Calculated properties

Formula; Space group; Method; ΔH_f [eV per atom]
La4Zn3; #148; HSE06 hybrid DFT; -0.24